First-principles data

Formula	System	Theory	Remark	Result
alpha-cristobalite SiO$_{2}$ (101) surface carrying 4.9 × 10¹⁴ single silanols/cm²	band of the bend of OH bonded to Si (the lower in wavenumber of 2 such; one mode per cell) at the reacting site after the step O-H* + SiMe3(NC4H8) → O-SiMe2(NC4H8)* + CH4, 1.6 nm² supercell	GGA-PBEsol	not checked against measurements; the product may have lower forms	infrared intensity (per cell, field normal to the surface) 10 km/mol
otherwise H-covered Si(001)-2×1	band of the Si-Si stretch of SiH2 bonded to two Si (mixed with the Si-Si stretch of SiH3 bonded to Si; one mode per cell) at the reacting site after the step Si2H6(g) → Si2H5* + H* (at the two atoms of one dimer (bare Si and bare Si)), 2.4 nm² cell	GGA-PBEsol	not checked against measurements; the product may have lower forms; rough, from few k-points	infrared intensity (per cell, summed over both in-plane directions) 5.3 km/mol
β-Si$_{3}$N$_{4}$(0001) with surface densities of 6.0 nm⁻² for NH$_{2}$ and 6.0 nm⁻² for NH	band of the rock of NH2 bonded to Si (one mode per cell) at the reacting site after the step N-H* + SiH3(NiPr2) → N-SiH3* + HNiPr2, 1.5 nm² supercell	GGA-PBEsol	not checked against measurements; the product may have lower forms; rough, from few k-points	infrared intensity (per cell, summed over both in-plane directions) 140 km/mol